Computed values

V_O + N near the interface of a-Al2O3 on bixbyite In2O3(001), 1.9 angstroms inside the Al2O3 (amorphous) from interface 1
functional: HISS
remark: one site in one model; one charge is only metastable; the glass itself may hold the carrier; the same calculation in HSE06 missed its lab check
transition level above valence band of bixbyite In2O3 (0/-1): 3.67 eV